Calculations on a pair made of barium replacing hafnium and nitrogen replacing oxygen in monoclinic HfO2 in P21/c (charge +2, spin 1/2, on the O site with 3 Hf at a mean 2.08 Å, about C1 symmetry, nucleus: O with 1 N at 1.36 Å, 2 Hf at 2.15 to 2.27 Å and 1 Ba at 2.54 Å, 1.36 Å from the atom with the most spin) with r2SCAN on HSE06 geometries (remark: in a test radical the isotropic part was over 25% off the all-electron value) yield an isotropic ¹⁷O HFCC of -22.8 MHz and an anisotropic part b of the ¹⁷O hyperfine interaction (A∥ = a_iso + 2b) of -25.4 MHz.